{"compound": "Nb2Ni3Si Laves phase", "system": "neutral niobium vacancy, 36-atom cell, chemical potentials of the pure elements", "method": "DFT-r2SCAN", "E_f [eV]": 1.8}
{"compound": "Ta2Sn3Se10", "space_group": "P-1", "system": "neutral selenium on the tin site (site 2 of 2), 30-atom cell, chemical potentials of the pure elements", "method": "DFT-r2SCAN", "remark": "doubtful: it includes the strain energy of another functional's geometry", "E_f [eV]": 1.9}
{"compound": "Hf2InTe4", "space_group": "P2/m", "system": "neutral tellurium vacancy (5-fold site), 28-atom cell, chemical potentials of the pure elements", "method": "DFT-PBEsol", "E_f [eV]": 2.0}
{"compound": "Ce2NiGa10", "space_group": "I4/mmm", "system": "neutral nickel on the gallium site (site 1 of 4), 26-atom cell, chemical potentials of the pure elements", "method": "DFT-PBEsol", "E_f [eV]": -0.7}
{"compound": "BaPt2P2", "space_group": "I4/mmm", "system": "neutral phosphorus interstitial, 25-atom cell, chemical potentials of the pure elements", "method": "DFT-r2SCAN", "E_f [eV]": 1.7}
{"compound": "Hf3TaN4", "space_group": "Pmm2", "system": "neutral tantalum vacancy, 32-atom cell, chemical potentials of the pure elements", "method": "DFT-HSE06", "remark": "doubtful: it includes the strain energy of another functional's geometry", "E_f [eV]": 2.2}
{"compound": "1T-PdSe2", "space_group": "P-3m1", "system": "neutral Pd-on-Se antisite, 27-atom cell, Se-rich", "method": "rVV10", "E_f [eV]": 1.3}
{"compound": "SnZnSe2", "space_group": "P63mc", "system": "neutral selenium vacancy (next to 3 Sn), 32-atom cell, chemical potentials of the pure elements", "method": "r2SCAN+D3(BJ)+SOC", "remark": "doubtful: it includes the strain energy of another functional's geometry", "E_f [eV]": 1.8}
{"compound": "Ga6N2P3As", "space_group": "P3m1", "system": "neutral gallium vacancy (next to 3 N and 1 P), 48-atom cell, chemical potentials of the pure elements", "method": "PBEsol+D3(BJ)", "remark": "doubtful: it includes the strain energy of another functional's geometry", "E_f [eV]": 4.3}
{"compound": "CaRuBi2O8", "space_group": "P2/m", "system": "neutral oxygen vacancy (site 1 of 3), 24-atom cell, chemical potentials of the pure elements", "method": "MACE-MPA-0 (machine-learned potential)", "remark": "doubtful", "E_f [eV]": 0.8}
{"compound": "Ta3V2N5", "space_group": "P-6m2", "system": "neutral tantalum vacancy (site 1 of 2), 40-atom cell, chemical potentials of the pure elements", "method": "DFT-r2SCAN", "E_f [eV]": 3.7}
{"compound": "Zn3Sn2O7", "space_group": "Cmc21", "system": "neutral hydrogen in an interstitial position, 48-atom cell, chemical potentials of the pure elements", "method": "DFT-PBEsol", "E_f [eV]": 0.1}